Crystal & System & Functional & Remark & H-H bond length in the molecule [Å] & Largest displacement of an atom of the sheet [Å] & Net spin moment [μB] \\
\hline
one H2 molecule on free-standing monolayer 1H-WS2 with a vacancy of one W and three of its S neighbours (cut from the upper face) & in its physisorption potential well on the upper side & r2SCAN+rVV10 & the defect has reconstructed, with an atom moved to another site; the molecule can also react with the sheet & 0.744 & 0.01 & 0.00 \\